Relaxed structures from a DFT study of these cases:
- an S vacancy with added 2 H near the interface of amorphous SiO2 on monolayer MoS2
- an S vacancy near the interface of amorphous SiO2 on monolayer MoS2

They can include metastable forms and reference structures, such as a clean host or a free molecule. Learned potentials proposed many of the starting structures, and made any amorphous part.

A periodic cell (H10Mo16O86S31Si41, charge +2), relaxed in HSE06+D3(BJ):
184
Lattice="12.6898 0 0 0 10.9897 0 0 0 22.2049" pbc="T T T"
S 7.156 0.049 1.448
S 10.322 0.04 1.439
S 0.793 0.071 1.408
S 3.997 0.08 1.417
S 2.396 2.811 1.359
S 5.561 2.779 1.415
S 8.743 2.784 1.442
S 11.923 2.771 1.4
S 10.338 5.54 1.434
S 0.841 5.558 1.398
S 3.958 5.558 1.412
S 2.412 8.292 1.446
S 8.744 8.298 1.449
S 11.913 8.288 1.438
S 7.151 5.536 1.452
S 5.568 8.296 1.456
Mo 0.843 1.906 2.921
Mo 3.946 1.923 2.929
Mo 2.397 4.603 2.923
Mo 11.95 4.616 2.939
Mo 2.393 10.156 2.949
Mo 7.147 1.881 2.984
Mo 10.342 1.874 2.976
Mo 5.537 4.612 2.959
Mo 8.753 4.615 2.975
Mo 0.82 7.375 2.971
Mo 3.972 7.37 2.99
Mo 7.165 7.373 2.984
Mo 10.335 7.371 2.977
Mo 5.565 10.142 2.982
Mo 8.741 10.118 2.988
Mo 11.918 10.128 2.973
H 2.41 2.809 3.908
S 10.331 0.042 4.509
S 0.829 0.104 4.48
S 3.942 0.118 4.476
S 7.156 0.056 4.526
S 5.513 2.803 4.497
S 8.753 2.792 4.517
S 11.978 2.805 4.467
S 0.837 5.502 4.482
S 3.947 5.496 4.493
S 7.147 5.522 4.502
S 10.358 5.523 4.497
S 2.387 8.32 4.506
S 5.569 8.289 4.507
S 8.751 8.28 4.522
S 11.923 8.289 4.511
H 5.154 9.08 6.438
H 4.372 10.457 6.526
O 11.198 1.447 7.03
O 4.79 9.751 7.07
H 10.816 0.646 7.392
O 10.998 3.999 7.693
H 10.204 8.24 7.72
O 9.647 9.038 7.719
O 0.664 2.764 7.932
O 11.134 6.675 7.905
H 12.061 6.915 7.851
Si 11.721 2.597 8.042
O 7.201 9.847 8.048
Si 5.714 10.169 8.507
O 5.268 0.683 8.719
Si 10.848 5.266 8.701
Si 8.436 9.032 8.778
O 3.101 2.131 8.9
Si 1.539 2.324 9.239
O 9.325 5.327 9.216
O 7.961 7.552 9.179
O 5.505 3.137 9.517
Si 4.543 1.868 9.591
O 11.396 2.195 9.589
O 6.62 5.385 9.558
O 5.222 9.143 9.59
O 0.917 0.885 9.726
O 11.983 5.083 9.825
Si 8.037 6.091 9.849
O 8.739 9.83 10.13
O 4.07 5.13 10.347
Si 12.145 1.028 10.443
O 1.29 3.414 10.418
Si 5.548 4.505 10.385
O 11.181 10.723 10.4
O 1.641 5.992 10.483
Si 0.567 4.822 10.779
O 3.61 7.616 10.852
Si 4.465 8.928 11.015
O 4.416 1.522 11.149
Si 3.103 6.136 11.146
Si 9.7 10.696 11.072
O 9.105 1.219 11.156
O 3.458 10.153 11.266
O 8.149 6.047 11.454
O 12.448 1.411 11.983
O 5.877 4.342 11.963
O 10.576 5.962 12.046
Si 3.735 0.477 12.178
O 9.169 3.643 12.213
O 5.597 8.861 12.16
Si 8.623 2.132 12.414
O 0.174 4.951 12.353
Si 9.172 5.26 12.42
O 7.002 2.136 12.476
O 0.769 10.027 12.556
O 9.741 10.072 12.562
O 2.355 1.112 12.69
O 3.058 5.87 12.742
O 12.54 7.577 12.809
Si 0.829 0.623 12.909
Si 11.891 6.11 12.968
Si 6.083 3.277 13.162
O 4.755 0.021 13.346
Si 0.706 8.736 13.525
Si 5.834 9.801 13.474
O 7.327 10.369 13.518
O 9.115 1.321 13.743
O 4.682 2.766 13.803
O 2.209 8.16 13.761
Si 8.882 10.695 13.805
O 8.885 5.561 13.965
Si 2.749 6.67 14.117
O 0.417 0.856 14.438
O 6.912 3.861 14.43
O 11.412 5.973 14.506
O 5.606 8.933 14.793
O 0.075 9.269 14.93
O 1.586 5.968 15.017
O 4.133 6.754 14.957
Si 9.911 6.015 15.123
O 9.368 10.055 15.182
Si 4.098 2.835 15.323
O 2.882 3.862 15.378
O 9.329 7.447 15.577
Si 0.272 10.733 15.604
O 3.575 1.393 15.811
Si 4.864 7.92 15.797
Si 6.815 3.617 16.03
Si 1.817 4.803 16.122
O 5.249 3.361 16.339
Si 9.242 8.889 16.283
O 9.942 4.975 16.353
O 11.754 0.22 16.523
O 7.662 2.304 16.491
O 1.622 10.732 16.481
O 0.543 3.894 16.583
O 3.752 8.75 16.626
O 7.405 4.857 16.897
O 5.955 7.374 16.877
Si 2.681 0.825 17.027
O 7.851 9.137 17.095
O 10.507 8.916 17.27
O 2.401 5.462 17.492
Si 8.894 4.861 17.576
O 9.634 1.045 17.729
O 1.924 2.017 17.806
Si 11.202 0.784 17.92
Si 8.409 2.061 17.919
Si 6.683 8.378 17.942
Si 0.64 3.004 17.957
O 3.63 0.029 18.061
Si 3.874 9.42 18.092
O 12.014 2.137 18.296
O 9.03 3.484 18.405
O 9.214 6.088 18.548
O 5.445 9.264 18.549
O 12.675 8.399 18.699
Si 11.178 9.026 18.723
H 6.759 0.853 18.846
O 2.721 8.751 19.006
O 7.375 1.555 19.055
Si 2.086 5.229 19.078
O 11.364 10.616 19.064
O 0.973 4.035 19.165
O 7.44 7.784 19.241
H 4.024 4.21 19.484
Si 1.33 8.147 19.586
Si 8.906 7.21 19.657
O 10.134 8.278 19.731
O 1.508 6.559 19.78
O 3.44 4.854 19.886
H 0.812 9.736 21.039
O 8.802 6.58 21.144
O 1.065 8.812 21.052
H 8.067 5.982 21.286

A periodic cell (H10Mo16O86S31Si41, charge +1, net moment 1 μB), relaxed in HSE06+D3(BJ):
184
Lattice="12.6898 0 0 0 10.9897 0 0 0 22.2049" pbc="T T T"
S 3.966 0.016 1.484
S 7.138 0.041 1.522
S 10.315 0.041 1.526
S 0.783 0.074 1.519
S 2.39 2.8 1.458
S 5.588 2.812 1.47
S 8.74 2.789 1.516
S 11.907 2.78 1.489
S 3.936 5.538 1.522
S 7.133 5.539 1.532
S 0.809 5.557 1.496
S 10.312 5.551 1.515
S 5.545 8.271 1.542
S 8.727 8.296 1.531
S 11.898 8.296 1.537
S 2.382 8.288 1.568
Mo 3.995 1.879 2.947
Mo 0.813 1.944 3.024
Mo 7.143 1.883 3.046
Mo 2.327 4.587 3.03
Mo 11.913 4.625 3.027
Mo 10.326 1.88 3.058
Mo 5.53 4.62 3.051
Mo 8.732 4.618 3.054
Mo 0.787 7.365 3.077
Mo 3.951 7.353 3.082
Mo 7.151 7.367 3.067
Mo 10.312 7.377 3.065
Mo 2.365 10.149 3.062
Mo 5.546 10.123 3.055
Mo 8.723 10.118 3.064
Mo 11.902 10.136 3.069
H 2.076 2.985 4.043
S 10.304 0.046 4.589
S 0.807 0.125 4.582
S 3.939 0.125 4.556
S 7.134 0.058 4.59
S 5.506 2.786 4.561
S 8.731 2.791 4.593
S 11.937 2.824 4.566
S 0.785 5.5 4.597
S 3.916 5.475 4.584
S 7.135 5.523 4.589
S 10.323 5.529 4.58
S 2.367 8.304 4.607
S 5.554 8.275 4.586
S 8.729 8.286 4.604
S 11.895 8.294 4.608
H 5.17 9.055 6.426
H 4.423 10.457 6.452
O 4.82 9.758 7.046
O 11.156 1.398 7.082
H 11.888 6.713 7.297
H 10.834 0.571 7.445
O 10.981 3.97 7.679
H 10.236 8.279 7.719
O 11.07 6.644 7.792
O 9.704 9.091 7.769
O 0.647 2.743 7.908
Si 11.706 2.572 8.036
O 7.234 9.879 8.053
Si 5.728 10.18 8.462
Si 10.843 5.266 8.645
O 5.28 0.692 8.698
Si 8.459 9.058 8.783
O 3.101 2.139 8.87
Si 1.539 2.331 9.207
O 9.341 5.34 9.218
O 7.982 7.57 9.158
Si 4.548 1.877 9.549
O 5.505 3.152 9.468
O 6.632 5.4 9.517
O 11.409 2.217 9.605
O 5.247 9.157 9.562
O 0.929 0.898 9.729
O 11.992 5.121 9.766
Si 8.046 6.108 9.821
O 8.744 9.829 10.158
Si 5.551 4.52 10.329
O 4.076 5.153 10.293
Si 12.157 1.044 10.443
O 1.297 3.443 10.37
O 1.65 6.021 10.45
O 11.196 10.737 10.403
Si 0.569 4.851 10.721
O 3.629 7.635 10.828
Si 4.489 8.946 10.979
O 4.422 1.547 11.115
Si 3.115 6.154 11.102
Si 9.716 10.706 11.074
O 9.123 1.23 11.151
O 3.479 10.169 11.236
O 8.137 6.058 11.431
O 5.873 4.35 11.909
O 12.463 1.428 11.983
O 10.57 5.982 12.009
Si 3.753 0.496 12.144
O 5.614 8.876 12.134
O 9.177 3.659 12.195
O 0.17 4.969 12.297
Si 8.633 2.148 12.398
O 7.012 2.151 12.443
Si 9.169 5.278 12.391
O 0.785 10.039 12.526
O 9.765 10.096 12.572
O 2.373 1.12 12.672
O 3.079 5.875 12.698
O 12.542 7.591 12.763
Si 0.849 0.632 12.892
Si 11.892 6.123 12.922
Si 6.084 3.294 13.111
O 4.775 0.04 13.311
Si 5.845 9.813 13.449
Si 0.715 8.74 13.483
O 7.34 10.376 13.509
O 9.112 1.344 13.736
O 4.691 2.762 13.749
O 2.218 8.161 13.715
Si 8.891 10.716 13.804
O 8.889 5.581 13.937
Si 2.76 6.673 14.072
O 0.435 0.853 14.422
O 6.898 3.902 14.377
O 11.418 5.985 14.463
O 5.596 8.949 14.768
O 4.137 6.763 14.922
O 0.084 9.261 14.892
O 1.591 5.965 14.958
Si 9.92 6.038 15.09
O 9.373 10.084 15.185
Si 4.095 2.837 15.264
O 2.848 3.825 15.272
O 9.343 7.475 15.532
Si 0.294 10.717 15.578
O 3.608 1.39 15.772
Si 4.862 7.928 15.771
Si 6.797 3.658 15.977
Si 1.815 4.781 16.045
O 5.226 3.414 16.275
O 9.945 5.006 16.326
Si 9.253 8.9 16.272
O 7.628 2.333 16.427
O 1.66 10.706 16.425
O 11.786 0.194 16.507
O 0.53 3.893 16.512
O 3.749 8.746 16.609
O 7.402 4.888 16.844
O 5.957 7.381 16.844
Si 2.698 0.818 16.977
O 7.856 9.135 17.077
O 10.513 8.909 17.261
O 2.442 5.408 17.405
Si 8.886 4.883 17.541
O 9.63 1.078 17.597
O 1.91 2.009 17.721
Si 8.398 2.072 17.841
Si 11.185 0.796 17.87
Si 0.632 3.001 17.888
Si 6.684 8.377 17.92
O 3.644 0.039 18.022
Si 3.877 9.428 18.073
O 11.997 2.153 18.228
O 9.01 3.492 18.346
O 9.203 6.096 18.529
O 5.45 9.273 18.517
O 12.662 8.462 18.719
Si 11.156 9.058 18.731
H 6.802 0.801 18.796
O 7.386 1.537 18.98
Si 2.103 5.215 18.994
O 2.733 8.768 18.997
O 11.28 10.656 19.037
O 0.987 4.026 19.089
O 7.425 7.775 19.22
H 3.981 4.134 19.534
O 1.507 6.558 19.63
Si 1.329 8.16 19.563
Si 8.892 7.209 19.653
O 10.109 8.287 19.714
O 3.444 4.869 19.829
O 1.036 8.801 21.013
O 8.797 6.586 21.135
H 8.023 6.066 21.355
H 1.733 8.74 21.672

A periodic cell (H10Mo16O86S31Si41), relaxed in HSE06+D3(BJ):
184
Lattice="12.6898 0 0 0 10.9897 0 0 0 22.2049" pbc="T T T"
S 7.149 0.041 1.526
S 0.785 0.103 1.546
S 10.318 0.058 1.547
S 2.372 2.796 1.505
S 5.564 2.785 1.501
S 8.738 2.783 1.541
S 11.93 2.773 1.547
S 3.961 5.525 1.497
S 7.117 5.511 1.544
S 0.741 5.592 1.465
S 10.288 5.551 1.526
S 2.385 8.277 1.536
S 5.559 8.257 1.517
S 8.72 8.298 1.535
S 11.871 8.327 1.536
S 3.985 10.976 1.46
Mo 3.954 1.77 2.982
Mo 2.272 4.668 2.991
Mo 11.895 4.656 3.038
Mo 3.96 7.342 3.048
Mo 2.399 10.124 3.037
Mo 5.551 10.097 3.046
Mo 0.87 1.929 3.096
Mo 7.132 1.869 3.062
Mo 10.326 1.884 3.087
Mo 5.509 4.592 3.065
Mo 8.718 4.613 3.072
Mo 0.769 7.388 3.051
Mo 7.138 7.355 3.061
Mo 10.298 7.383 3.068
Mo 8.722 10.117 3.073
Mo 11.906 10.147 3.084
H 2.657 1.981 4.135
H 1.802 3.436 4.141
S 3.966 0.025 4.576
S 7.124 0.038 4.598
S 10.301 0.045 4.608
S 0.843 0.083 4.604
S 5.473 2.741 4.569
S 8.717 2.787 4.615
S 11.946 2.837 4.583
S 3.883 5.484 4.567
S 7.111 5.516 4.598
S 10.305 5.542 4.593
S 0.759 5.565 4.589
S 2.378 8.291 4.578
S 5.546 8.256 4.576
S 8.71 8.28 4.607
S 11.891 8.302 4.606
H 4.907 8.889 6.717
O 11.203 1.389 7.085
H 11.868 6.714 7.254
O 4.632 9.611 7.287
H 10.782 0.604 7.44
O 11.005 3.977 7.676
H 10.226 8.319 7.708
O 9.686 9.124 7.74
O 11.076 6.652 7.792
O 0.666 2.751 7.916
Si 11.727 2.577 8.033
O 7.197 9.856 8.001
Si 5.653 10.104 8.428
Si 10.862 5.273 8.64
O 5.306 0.663 8.723
Si 8.417 9.081 8.735
O 3.119 2.145 8.878
O 8.018 7.568 9.138
Si 1.564 2.334 9.211
O 9.363 5.33 9.226
Si 4.578 1.84 9.529
O 5.519 3.138 9.464
O 6.654 5.393 9.502
O 11.41 2.23 9.601
O 0.933 0.912 9.744
O 12.013 5.135 9.764
Si 8.063 6.115 9.803
O 5.481 9.265 9.791
O 8.739 9.845 10.117
Si 5.564 4.512 10.301
O 4.092 5.155 10.273
Si 12.155 1.059 10.442
O 1.315 3.456 10.37
O 1.673 6.041 10.441
O 11.197 10.749 10.414
Si 0.596 4.867 10.71
O 3.678 7.654 10.748
Si 4.537 8.954 11.04
Si 9.699 10.707 11.046
O 9.125 1.24 11.141
O 4.417 1.555 11.113
Si 3.151 6.188 11.062
O 3.484 10.152 11.288
O 8.15 6.063 11.419
O 5.885 4.362 11.889
O 12.457 1.455 11.983
O 10.584 5.979 12.005
Si 3.759 0.508 12.142
O 9.182 3.661 12.203
O 0.198 4.991 12.291
O 5.505 8.785 12.331
Si 8.633 2.149 12.387
O 7.013 2.156 12.439
Si 9.177 5.283 12.378
O 0.769 10.064 12.517
O 9.725 10.089 12.548
O 2.375 1.134 12.675
O 3.122 5.936 12.67
O 12.543 7.609 12.758
Si 0.849 0.657 12.881
Si 11.907 6.133 12.911
Si 6.088 3.31 13.088
O 4.779 0.086 13.329
Si 0.713 8.764 13.47
Si 5.801 9.832 13.533
O 7.314 10.357 13.538
O 9.099 1.335 13.727
O 4.696 2.79 13.738
O 2.219 8.199 13.707
Si 8.869 10.707 13.79
O 8.903 5.596 13.927
Si 2.786 6.717 14.044
O 0.434 0.874 14.415
O 6.902 3.924 14.356
O 11.434 5.997 14.456
O 1.622 5.989 14.928
O 4.155 6.822 14.912
O 5.548 9.084 14.927
O 0.083 9.28 14.884
Si 9.934 6.049 15.078
Si 4.107 2.855 15.25
O 9.371 10.086 15.173
O 2.854 3.836 15.259
O 9.356 7.483 15.534
Si 0.301 10.736 15.566
O 3.629 1.409 15.768
Si 4.835 7.959 15.83
Si 6.803 3.686 15.954
Si 1.83 4.808 16.019
O 5.234 3.441 16.262
O 9.956 5.019 16.318
Si 9.257 8.911 16.268
O 7.636 2.363 16.411
O 1.676 10.721 16.401
O 11.802 0.212 16.508
O 0.541 3.925 16.492
O 3.688 8.686 16.706
O 7.409 4.918 16.819
O 5.946 7.392 16.88
Si 2.708 0.833 16.961
O 7.863 9.137 17.085
O 10.52 8.937 17.253
O 2.457 5.434 17.379
Si 8.887 4.913 17.526
O 9.642 1.118 17.576
O 1.913 2.025 17.697
Si 8.403 2.103 17.825
Si 11.193 0.826 17.86
Si 0.645 3.028 17.865
Si 6.684 8.398 17.938
O 3.647 0.056 18.014
Si 3.865 9.446 18.125
O 12.007 2.185 18.211
O 9.002 3.525 18.339
O 9.195 6.135 18.504
O 5.453 9.304 18.531
O 12.671 8.508 18.71
Si 11.159 9.089 18.726
H 6.82 0.811 18.775
O 7.394 1.555 18.958
Si 2.117 5.247 18.968
O 11.272 10.689 19.03
O 1.009 4.05 19.064
O 2.729 8.845 19.097
O 7.426 7.805 19.242
H 3.973 4.148 19.559
O 1.513 6.591 19.59
Si 1.316 8.191 19.589
Si 8.897 7.23 19.654
O 10.115 8.31 19.703
O 3.457 4.914 19.806
O 0.96 8.774 21.044
O 8.827 6.586 21.122
H 8.037 6.12 21.399
H 1.614 8.673 21.744

A periodic cell (H10Mo16O86S31Si41), relaxed in HSE06+D3(BJ):
184
Lattice="12.6898 0 0 0 10.9897 0 0 0 22.2049" pbc="T T T"
S 7.149 0.024 1.508
S 10.33 0.035 1.526
S 0.801 0.079 1.54
S 2.389 2.789 1.524
S 5.603 2.807 1.472
S 8.749 2.783 1.508
S 11.905 2.778 1.497
S 3.933 5.511 1.533
S 7.129 5.521 1.527
S 0.804 5.565 1.504
S 10.308 5.552 1.509
S 5.548 8.245 1.525
S 8.731 8.287 1.525
S 11.903 8.301 1.543
S 3.969 10.969 1.476
S 2.392 8.281 1.574
Mo 4.041 1.823 2.982
Mo 7.157 1.868 3.034
Mo 8.733 4.611 3.048
Mo 11.898 4.633 3.026
Mo 5.556 10.094 3.042
Mo 10.325 1.876 3.058
Mo 0.786 1.965 3.052
Mo 2.288 4.597 3.051
Mo 5.54 4.589 3.057
Mo 3.965 7.334 3.076
Mo 0.787 7.37 3.081
Mo 7.149 7.353 3.055
Mo 10.312 7.375 3.062
Mo 2.399 10.14 3.072
Mo 8.73 10.109 3.055
Mo 11.915 10.135 3.075
H 1.635 3.24 4.123
H 3.117 2.331 4.284
S 7.139 0.038 4.579
S 10.305 0.039 4.587
S 0.826 0.127 4.589
S 3.992 0.062 4.572
S 5.554 2.755 4.569
S 8.73 2.783 4.587
S 11.901 2.833 4.579
S 0.757 5.526 4.61
S 3.915 5.46 4.584
S 7.137 5.515 4.586
S 10.312 5.532 4.579
S 2.386 8.293 4.609
S 5.564 8.259 4.582
S 8.722 8.279 4.596
S 11.894 8.296 4.612
H 4.908 8.881 6.713
O 11.171 1.395 7.083
H 11.855 6.712 7.247
O 4.62 9.59 7.294
H 10.789 0.59 7.436
O 10.996 3.976 7.677
H 10.215 8.312 7.707
O 9.676 9.117 7.739
O 11.065 6.651 7.787
O 0.653 2.742 7.912
Si 11.713 2.574 8.033
O 7.187 9.851 7.998
Si 5.643 10.098 8.427
Si 10.853 5.273 8.639
O 5.293 0.658 8.711
Si 8.407 9.077 8.734
O 3.109 2.144 8.874
O 8.005 7.566 9.14
Si 1.554 2.331 9.206
O 9.355 5.33 9.228
Si 4.568 1.833 9.523
O 5.513 3.129 9.463
O 6.645 5.387 9.503
O 11.402 2.227 9.602
O 0.925 0.909 9.743
O 12.007 5.14 9.761
Si 8.053 6.112 9.804
O 5.479 9.271 9.799
O 8.732 9.843 10.114
Si 5.557 4.502 10.301
O 4.083 5.14 10.275
Si 12.148 1.056 10.443
O 1.305 3.454 10.364
O 1.669 6.04 10.44
O 11.19 10.745 10.413
Si 0.59 4.867 10.706
O 3.686 7.642 10.743
Si 4.535 8.947 11.043
Si 9.692 10.702 11.045
O 9.119 1.236 11.141
O 4.408 1.541 11.105
Si 3.147 6.181 11.062
O 3.474 10.137 11.296
O 8.14 6.059 11.42
O 5.881 4.354 11.889
O 12.451 1.451 11.983
O 10.576 5.973 12.004
Si 3.751 0.498 12.14
O 9.173 3.657 12.205
O 0.191 4.988 12.287
O 5.501 8.778 12.336
O 7.007 2.148 12.44
Si 8.627 2.143 12.389
Si 9.168 5.278 12.379
O 0.759 10.059 12.517
O 9.718 10.083 12.546
O 2.369 1.127 12.674
O 3.116 5.933 12.67
O 12.533 7.604 12.759
Si 0.842 0.652 12.881
Si 11.899 6.128 12.909
Si 6.083 3.302 13.088
O 4.775 0.082 13.326
Si 0.704 8.759 13.47
Si 5.796 9.828 13.535
O 7.31 10.351 13.543
O 9.095 1.329 13.727
O 4.689 2.783 13.736
O 2.21 8.194 13.706
Si 8.865 10.701 13.79
O 8.895 5.593 13.927
Si 2.78 6.713 14.044
O 0.429 0.87 14.415
O 6.897 3.916 14.356
O 11.428 5.987 14.454
O 1.617 5.983 14.928
O 4.149 6.819 14.911
O 5.54 9.083 14.931
O 0.075 9.275 14.884
Si 9.929 6.042 15.077
Si 4.1 2.848 15.248
O 9.371 10.079 15.172
O 2.846 3.828 15.256
O 9.356 7.476 15.536
Si 0.295 10.731 15.566
O 3.622 1.401 15.766
Si 4.829 7.955 15.831
Si 6.797 3.679 15.954
Si 1.825 4.801 16.018
O 5.227 3.434 16.26
O 9.949 5.009 16.315
Si 9.258 8.904 16.268
O 7.628 2.357 16.413
O 1.669 10.713 16.402
O 11.797 0.21 16.507
O 0.536 3.92 16.492
O 3.682 8.679 16.71
O 7.402 4.912 16.819
O 5.943 7.389 16.879
Si 2.702 0.826 16.959
O 7.864 9.131 17.085
O 10.521 8.931 17.254
O 2.456 5.425 17.378
Si 8.881 4.907 17.524
O 9.636 1.114 17.578
O 1.907 2.018 17.694
Si 8.397 2.098 17.827
Si 11.187 0.822 17.86
Si 0.639 3.022 17.864
Si 6.682 8.394 17.937
O 3.642 0.051 18.013
Si 3.863 9.441 18.127
O 12.001 2.181 18.212
O 8.995 3.52 18.339
O 9.191 6.133 18.497
O 5.452 9.302 18.529
O 12.67 8.504 18.721
Si 11.157 9.084 18.727
H 6.817 0.803 18.781
O 7.388 1.55 18.961
Si 2.116 5.239 18.966
O 11.269 10.685 19.031
O 1.006 4.044 19.064
O 2.729 8.841 19.102
O 7.422 7.8 19.242
H 3.969 4.135 19.561
O 1.514 6.584 19.587
Si 1.317 8.184 19.595
Si 8.893 7.224 19.65
O 10.111 8.304 19.702
O 3.456 4.904 19.805
O 8.826 6.574 21.116
O 0.968 8.757 21.056
H 8.034 6.111 21.395
H 1.629 8.672 21.75

A periodic cell (H10Mo16O86S31Si41, charge -1, net moment 1 μB), relaxed in HSE06+D3(BJ):
184
Lattice="12.6898 0 0 0 10.9897 0 0 0 22.2049" pbc="T T T"
S 11.859 2.858 1.445
S 0.793 0.021 1.453
S 3.958 0.088 1.475
S 7.135 0.083 1.491
S 10.31 0.068 1.487
S 2.371 2.83 1.476
S 5.59 2.849 1.45
S 8.724 2.837 1.475
S 0.8 5.572 1.485
S 3.996 5.593 1.459
S 7.171 5.596 1.48
S 10.339 5.578 1.506
S 2.387 8.319 1.533
S 5.559 8.34 1.493
S 8.742 8.34 1.499
S 11.896 8.293 1.503
Mo 0.728 1.867 2.958
Mo 7.144 1.924 3.015
Mo 10.307 1.921 3.003
Mo 4.004 1.973 2.968
Mo 11.912 4.643 3.033
Mo 2.439 4.662 2.984
Mo 5.587 4.675 2.997
Mo 8.742 4.664 3.021
Mo 0.795 7.383 3.041
Mo 3.985 7.402 3.026
Mo 7.158 7.421 3.021
Mo 10.316 7.405 3.042
Mo 11.907 10.132 3.019
Mo 2.371 10.173 3.035
Mo 5.541 10.178 3.023
Mo 8.719 10.158 3.031
H 3.126 3.247 3.991
H 1.686 2.413 4.218
S 10.317 0.082 4.533
S 3.942 0.173 4.536
S 11.915 2.808 4.533
S 5.553 2.853 4.549
S 5.561 8.332 4.546
S 0.786 0.097 4.55
S 7.128 0.097 4.56
S 8.731 2.831 4.554
S 0.845 5.514 4.562
S 3.991 5.556 4.553
S 7.155 5.584 4.551
S 10.323 5.565 4.566
S 2.389 8.322 4.563
S 8.723 8.329 4.568
S 11.907 8.31 4.578
H 10.959 1.092 6.432
H 4.899 8.99 6.594
H 11.731 6.601 7.078
O 4.584 9.576 7.29
O 11.046 1.265 7.373
O 10.972 3.949 7.711
H 10.167 8.179 7.685
O 9.604 8.968 7.678
O 11.066 6.614 7.77
O 0.626 2.697 7.917
O 7.157 9.807 7.994
Si 11.683 2.545 8.075
Si 5.617 10.064 8.415
Si 10.849 5.261 8.649
O 5.288 0.624 8.741
Si 8.386 9.033 8.713
O 3.102 2.119 8.875
Si 1.544 2.306 9.203
O 7.948 7.555 9.217
O 9.363 5.345 9.27
Si 4.555 1.804 9.532
O 5.502 3.099 9.483
O 6.653 5.341 9.54
O 11.435 2.261 9.675
O 0.936 0.892 9.775
O 12.006 5.146 9.772
Si 8.044 6.095 9.847
O 5.434 9.227 9.782
O 8.752 9.838 10.064
Si 5.553 4.466 10.326
O 4.084 5.116 10.309
O 1.316 3.447 10.352
O 11.206 10.736 10.444
Si 12.156 1.047 10.466
O 1.67 6.025 10.469
Si 0.589 4.848 10.705
O 3.682 7.61 10.817
Si 9.692 10.684 11.02
O 9.109 1.214 11.141
O 4.39 1.523 11.12
Si 3.143 6.145 11.102
Si 4.534 8.923 11.057
O 3.473 10.111 11.323
O 8.131 6.024 11.466
O 5.874 4.314 11.915
O 12.465 1.423 12.015
O 10.576 5.951 12.03
Si 3.752 0.476 12.158
O 9.181 3.626 12.227
O 0.191 4.953 12.292
O 5.529 8.775 12.33
Si 8.636 2.111 12.398
Si 9.173 5.246 12.407
O 7.016 2.116 12.471
O 9.694 10.045 12.519
O 0.777 10.022 12.55
O 2.376 1.098 12.714
O 3.099 5.875 12.709
O 12.543 7.569 12.786
Si 0.849 0.619 12.907
Si 11.907 6.092 12.922
Si 6.091 3.27 13.117
O 4.785 0.066 13.34
Si 0.717 8.721 13.499
Si 5.805 9.811 13.545
O 7.316 10.336 13.575
O 9.119 1.291 13.729
O 2.218 8.146 13.741
O 4.704 2.754 13.779
Si 8.88 10.664 13.784
O 8.917 5.55 13.961
Si 2.79 6.667 14.083
O 0.432 0.834 14.442
O 6.913 3.893 14.375
O 11.454 5.938 14.471
O 4.177 6.777 14.919
O 5.536 9.054 14.93
O 0.089 9.239 14.914
O 1.649 5.95 15.004
Si 9.959 5.997 15.104
O 9.404 10.031 15.156
Si 4.128 2.819 15.296
O 2.865 3.785 15.312
O 9.397 7.435 15.563
Si 0.329 10.694 15.592
O 3.676 1.369 15.825
Si 4.852 7.918 15.839
Si 6.823 3.665 15.974
Si 1.865 4.767 16.093
O 5.257 3.424 16.292
O 9.986 4.96 16.339
Si 9.278 8.875 16.273
O 7.636 2.332 16.436
O 1.725 10.667 16.39
O 11.861 0.181 16.564
O 0.572 3.897 16.57
O 3.7 8.627 16.721
O 7.441 4.893 16.831
O 5.977 7.357 16.871
Si 2.736 0.775 16.993
O 7.878 9.097 17.073
O 10.534 8.928 17.264
Si 8.915 4.865 17.548
O 2.515 5.376 17.451
O 9.689 1.093 17.577
O 1.917 1.95 17.725
Si 8.426 2.039 17.831
Si 11.227 0.793 17.904
Si 0.679 2.979 17.931
Si 6.708 8.361 17.942
Si 3.879 9.373 18.15
O 3.657 10.975 18.05
O 12.03 2.152 18.275
O 9.001 3.473 18.355
O 9.24 6.084 18.521
O 5.457 9.218 18.556
O 12.688 8.473 18.695
Si 11.176 9.055 18.738
O 7.489 1.302 18.913
H 6.548 1.47 18.948
Si 2.148 5.204 19.034
O 1.061 3.988 19.134
O 2.74 8.76 19.11
O 11.287 10.651 19.067
O 7.46 7.754 19.232
O 1.475 6.537 19.621
Si 1.311 8.143 19.604
Si 8.923 7.182 19.666
O 10.142 8.261 19.707
O 3.525 4.856 19.8
H 3.554 4.93 20.756
O 0.942 8.756 21.037
O 8.858 6.536 21.126
H 8.05 6.162 21.484
H 1.567 8.673 21.768
